Simulation summary

Compound  Space group  System  Theory  Remark  Surface energy [J/m²]  observed
Zr2IrAuSn2 intermetallic  #160  (11-20)-oriented surface, film thickness 9.0 Å  MACE-MPA-0 (machine-learned potential)  -  1.36  -
tantalum tungsten oxide (TaWO4)  #109  (110)-oriented surface, film thickness 7.4 Å  PBEsol  -  1.50  -
Nb2Mo3  C2/m  (100) surface, 6.5 Å film  r²SCAN+SOC  doubtful: it includes the strain energy of another functional's geometry  3.25  -
rock-salt TiN(110) slab  #225  film thickness 7.5 Å  PBE  -  2.67  -
rock-salt SiC(001) slab  #225  film thickness 4.1 Å  PBE+D3  doubtful: it includes the strain energy of another functional's geometry  1.82  SiC (hexagonal, P63mc): mean surface energy 3 J/m²
hafnium zirconium oxide (HfZrO4)  #7  (010)-oriented surface, film thickness 5.2 Å  LDA  doubtful: it includes the strain energy of another functional's geometry  1.59  -
thallium selenide (TlSe)  #194  (10-10)-oriented surface, film thickness 9.0 Å  MACE-MPA-0 (machine-learned potential)  -  0.06  -
CaLi2 intermetallic  #139  (100)-oriented surface, film thickness 9.5 Å  PBEsol  -  0.55  -
hafnium phosphide (HfP)  #225  (001)-oriented surface, film thickness 7.9 Å  PBE  -  0.73  -
Sr2NI(11-20) slab  #166  film thickness 7.9 Å  PBEsol+D3(BJ)  -  0.90  -
Cr(001) slab  #229  film thickness 9.8 Å  PBEsol  doubtful  3.70  Cr (bcc, Im-3m): mean surface energy 2.2 J/m²
MgYAg intermetallic  #189  (10-10)-oriented surface, film thickness 19.6 Å  r²SCAN  -  1.24  -
Ti2Mo2CN(100) slab  #119  film thickness 8.4 Å  PBEsol  -  2.18  -
wurtzite ZnTe  P63mc  (10-10) surface, 3.8 Å film  RPBE+D3  doubtful: it includes the strain energy of another functional's geometry  0.31  ZnTe (F-43m): surface energy 0.56 J/m² ((110) face, fracture energy, fracture experiments)
zirconium platinum germanide (ZrPtGe2)  #31  (100)-oriented surface, film thickness 8.2 Å  PBE  doubtful: it includes the strain energy of another functional's geometry  1.10  -
alpha-quartz GeO2(0001) slab  #154  film thickness 5.8 Å  SevenNet-0 (machine-learned potential)  -  1.55  -